Computed values

[r²SCAN+rVV10] a free-standing (001) film of 6 cation layers cut from monoclinic (P21/c) Hf0.5Zr0.5O2, Hf and Zr in alternate planes, 2×1 cell, bare, doped with 1 Be for Hf and 1 O vacancy per 53 Å² cell, dopants in the second cation layer at the face with the lower vacuum level before doping (remark: not checked against measurements): average effective coordination number of Be = 3.9, mean Be bond distance = 1.706 angstrom, average Bader charge on the beryllium atoms = 1.75 e, nearest oxygen vacancy–beryllium distance = 3.19 angstrom, average change in bond vectors far from the dopants = 0.07 angstrom